First-principles data

1. atomic O adsorbed on TiN(111), with a full layer of O in the places of the next N, coverage of 1.08 nm⁻²: rev-vdW-DF2 (remark: not checked against measurements; an idealized termination; a bond of the surface opens) adsorbate binding energy Eb (more negative = stronger binding) -5.45 eV, E_ads (vs. ½ O₂) -2.36 eV
2. (benzene)(1,3-cyclohexadiene)ruthenium adsorbed on bare W(110), molecular adsorbate, areal density 0.88 nm⁻²: r2SCAN+rVV10 (remark: this method missed its lab check; partly dissociated, with a bond stretched by over 18%) adsorbate binding energy Eb (more negative = stronger binding) -3.72 eV
3. SiH4 adsorbed on Ge(111), with one Cl on each top Ge atom, coverage 0.80 per nm², intact: HSE06-D3//r2SCAN+rVV10 (remark: not checked against measurements) adsorbate binding energy Eb (more negative = stronger binding) -0.18 eV
4. SiMe3(NHSiMe3) adsorbed on Si(100)-(2×1), with one OH and one H on each dimer, and every OH on the same side of the row, molecular adsorbate, areal density 0.85 nm⁻²: ωB97M-V//r2SCAN+rVV10 (remark: not checked against measurements) adsorbate binding energy Eb (more negative = stronger binding) -0.91 eV